Formula, Space group, Functional, Remark, AlGa3As4–AlIn3As4 mixing energy (P-43m endmembers as reference) [meV atom⁻¹]
GaIn2AlAs4, "P-42m, tetragonal", PBEsol+D3(BJ), doubtful: it includes the strain energy of another functional's geometry, 10.30